Calculated properties

r2SCAN on HSE06 geometries predicts that silicon-site phosphorus paired with a silicon vacancy in low quartz (silica) (defect charge 0, electron spin 1/2, point symmetry ~C1) has a net spin on all the O atoms of 0.99 electrons, a net spin on all the P atoms of 0.00 electrons and a net spin on all the Si atoms of 0.01 electrons.